bixbyite In₂O₃ [Ia3̄], Hf_In-N_O associate, In site (6 × O, 2.13–2.23 Å), q = 0 by DFT-r2SCAN (remark: such values missed their lab check, which had only other elements) => mean initial-state In 3d binding energy shift of 2 atoms at 2.6 Å from the defect centre, relative to the pristine crystal -0.14 eV, In 3d EB(defective) − EB(pristine) in the initial-state picture for an atom 2.9 Å from the defect centre -0.20 eV, In 3d EB(defective) − EB(pristine) in the initial-state picture for an atom 3.5 Å from the defect centre 0.05 eV, In 3d EB(defective) − EB(pristine) in the initial-state picture for an atom 3.8 Å from the defect centre 0.07 eV, In 3d EB(defective) − EB(pristine) in the initial-state picture for an atom 5.1 Å from the defect centre -0.12 eV
CuAu-I ordered In₀.₅Ga₀.₅As, Sn_In-Zn_Ga associate, (001) layers occupied alternately by In and Ga (in practice a mostly random solid solution), charge q = 0 by DFT-r2SCAN (remark: such values missed their lab check, which had only other elements; one k-point can split like atoms by about 0.3 eV) => mean initial-state In 3d binding energy shift of 2 atoms at 3.6 Å from the defect centre, relative to the pristine crystal -0.01 eV, mean initial-state Ga 2p binding energy shift of 2 atoms at 3.6 Å from the defect centre, relative to the pristine crystal -0.01 eV, mean initial-state Ga 2p binding energy shift of 2 atoms at 5.5 Å from the defect centre, relative to the pristine crystal -0.14 eV, In 3d EB(defective) − EB(pristine) in the initial-state picture for an atom 5.5 Å from the defect centre -0.11 eV, In 3d EB(defective) − EB(pristine) in the initial-state picture for an atom 6.2 Å from the defect centre -0.10 eV